First-principles data

r2SCAN run on ordered In0.4Ga0.6 (R-3m, #166) finished: principal component of the electric field gradient at the gallium site = 1.89 ×10²¹ V/m², ηQ(Ga) = 0.32, Ga quadrupolar coupling constant CQ (absolute value) = 7.82 MHz, highest NQR transition frequency for Ga = 3.98 MHz